First-principles data

Q: What does r2SCAN+rVV10 on r2SCAN geometries give for the recoil ejection of TiO from the surface of initially bare TiN(100), then modified (N replaced by 2 O: 2.8 per nm²) (kick along the outward normal to the group TiO as a whole, which has 3 Ti-N and 2 Ti-O bonds to the surface and whose Ti lies 1.64 Å below the highest atom, 0.71 nm² cell at 0 K) (remark: not checked against measurements)?
A: The frozen-atom removal energy (to take neutral TiO far away with every atom frozen) is 7.25 eV.

Task: estimate the r2SCAN+rVV10 on r2SCAN geometries result for the recoil ejection of SiF2 from the surface of HF-modified H:Si(100)-(2×1) (1.7 added HF/nm², originally one H per dimer atom) (whole SiF2 group kicked along the outward surface normal, 2 Si–Si bonds to the surface, group's Si atom 1.38 Å below the topmost atom, 1.18 nm² cell, 0 K) (remark: the same calculation in r2SCAN missed its lab check on differences between elements' cohesive energies).
Answer: frozen-atom removal energy (to take neutral SiF2 far away with every atom frozen) 3.88 eV

Task: estimate the r2SCAN result for the recoil ejection of O from the surface of α-cristobalite SiO2(101) with 4.9 Si-H per nm² (oxygen at a depth of 1.34 Å from the slab's highest atom, attached through 2 O–Si bonds, recoiling perpendicularly outward, 0 K, 1.63 nm² cell) (remark: not checked against measurements).
Answer: frozen-atom removal energy (to take neutral O far away with every atom frozen) 9.51 eV

Task: estimate the RPBE on r2SCAN geometries result for the recoil ejection of S from the surface of monolayer of MoS2, with one top S in 16 missing (topmost S, bonded to 3 Mo atoms of the slab, initial velocity along the outward normal, 1.40 nm² supercell, T = 0 K) (remark: not checked against measurements).
Answer: frozen-atom removal energy (to take neutral S far away with every atom frozen) 5.44 eV

Task: estimate the HSE06 on r2SCAN geometries result for the recoil ejection of Br from the surface of initially bare monoclinic HfO2(-111), then modified (O replaced by 2 Br: 3.1 per nm²) (outermost Br atom with 1 Br-Hf bond to the surface, recoil along the outward surface normal, 1.31 nm² cell, 0 K) (remark: not checked against measurements).
Answer: frozen-atom removal energy (to take neutral Br far away with every atom frozen) 4.82 eV

Q: What does HSE06 on r2SCAN geometries give for the recoil ejection of SiF3 from the surface of dimerized Si0.5Ge0.5(100) (2×1) precovered with one H per dimer atom and loaded with an additional 3.3 HF per nm² (whole SiF3 group kicked along the outward surface normal, 1 Si–Ge bond to the surface, group's Si atom 1.40 Å below the topmost atom, 1.22 nm² cell, 0 K) (remark: not checked against measurements)?
A: The frozen-atom removal energy (to take neutral SiF3 far away with every atom frozen) is 2.98 eV.

Task: estimate the r2SCAN result for the recoil ejection of Mg from the surface of pristine (100) facet of MgO (magnesium at a depth of 0.04 Å from the slab's highest atom, attached through 5 Mg–O bonds, recoiling perpendicularly outward, 0 K, 1.41 nm² cell) (remark: not checked against measurements).
Answer: frozen-atom removal energy (to take neutral Mg far away with every atom frozen) 11.17 eV

Task: estimate the PBEsol on r2SCAN geometries result for the recoil ejection of AlF from the surface of fluorinated α-Al2O3(1-102), with 8.2 terminal F and 8.2 bridging F per nm² (kick along the outward normal to the group AlF as a whole with ligands that it shared with its neighbours, which has 5 Al-O and 2 F-Al bonds to the surface and whose Al lies 3.19 Å below the highest atom, 1.22 nm² cell at 0 K) (remark: not checked against measurements).
Answer: frozen-atom removal energy (to take neutral AlF far away with every atom frozen) 14.00 eV

Q: What does r2SCAN+rVV10 on r2SCAN geometries give for the recoil ejection of F from the surface of surface obtained by adding 3.5 F atoms per nm² to bare W(110) (topmost F, bonded to 2 W atoms of the slab, initial velocity along the outward normal, 0.85 nm² supercell, T = 0 K) (remark: the same calculation in r2SCAN missed its lab check on differences between elements' cohesive energies)?
A: The frozen-atom removal energy (to take neutral F far away with every atom frozen) is 5.34 eV.

Q: What does PBEsol on r2SCAN geometries give for the recoil ejection of NH2 from the surface of amorphous Si2N2O with 1.7 NH2, 3.4 OH and 3.4 NH per nm² (whole NH2 group kicked along the outward surface normal, 1 N–Si bond to the surface, group's N atom 0.66 Å below the topmost atom, 1.18 nm² cell, 0 K) (remark: not checked against measurements; a learned potential made the glass)?
A: The frozen-atom removal energy (to take neutral NH2 far away with every atom frozen) is 5.32 eV.

Task: estimate the r2SCAN result for the recoil ejection of N from the surface of rearranged form of bare β-Si3N4(0001) (kick 50° from the outward normal at a random open azimuth to the N atom, which has 2 N-Si bonds to the surface and is outermost, 1.50 nm² cell at 0 K) (remark: not checked against measurements).
Answer: frozen-atom removal energy (to take neutral N far away with every atom frozen) 7.46 eV

Q: What does HSE06 on r2SCAN geometries give for the recoil ejection of O from the surface of bare amorphous InGaZnO4 (kick along the outward normal to the O atom, which has 1 O-In and 1 O-Ga bonds to the surface and is outermost, 1.16 nm² cell at 0 K) (remark: not checked against measurements; a learned potential made the glass)?
A: The frozen-atom removal energy (to take neutral O far away with every atom frozen) is 5.41 eV.

Task: estimate the RPBE on r2SCAN geometries result for the recoil ejection of OH from the surface of 4H-SiC(0001), with one OH on each top Si atom (whole OH group kicked along the outward surface normal, 1 O–Si bond to the surface, group's O atom 0.41 Å below the topmost atom, 0.98 nm² cell, 0 K) (remark: not checked against measurements).
Answer: frozen-atom removal energy (to take neutral OH far away with every atom frozen) 5.25 eV

Task: estimate the r2SCAN result for the recoil ejection of Mo from the surface of surface obtained by adding 4.8 H atoms per nm² to bare Mo(110) (kick along the outward normal to the Mo atom, which has 10 Mo-Mo and 2 Mo-H bonds to the surface and lies 1.10 Å below the highest atom, 0.84 nm² cell at 0 K) (remark: this method missed its lab check on differences between elements' cohesive energies).
Answer: frozen-atom removal energy (to take neutral Mo far away with every atom frozen) 7.49 eV

Task: estimate the r2SCAN result for the recoil ejection of O from the surface of fluorinated monoclinic ZrO2(001), with 7.5 bridging F per nm² (oxygen at a depth of 0.22 Å from the slab's highest atom, attached through 2 O–Zr bonds, recoiling perpendicularly outward, 0 K, 1.07 nm² cell) (remark: not checked against measurements).
Answer: frozen-atom removal energy (to take neutral O far away with every atom frozen) 9.35 eV

Q: What does RPBE on r2SCAN geometries give for the recoil ejection of H from the surface of initially bare Ru(0001), then modified (added H: 5.3 per nm²) (kick along the outward normal to the H atom, which has 3 H-Ru bonds to the surface and is outermost, 0.76 nm² cell at 0 K) (remark: the same calculation in r2SCAN missed its lab check on differences between elements' cohesive energies)?
A: The frozen-atom removal energy (to take neutral H far away with every atom frozen) is 2.67 eV.